Simulation summary

amorphous InGaZnO4 generated with a cooling rate of 270 K/ps, Zn atom (bonded to 5 O; to 4 O without the defect; 3.47 Å from the defect) at an O vacancy holding one H (charge +1; as H on metal; the missing O was bonded to 1 In and 2 Ga; nearest metals Ga at 1.8 Å, Ga at 2.0 Å, In at 2.5 Å, In at 3.2 Å and Zn at 3.2 Å); LAK on r2SCAN geometries (remark: such values missed their lab check; a learned potential made the glass; includes a lasting rearrangement of the glass); ⁶⁷Zn NMR quadrupolar coupling parameter C_Q -17.6 MHz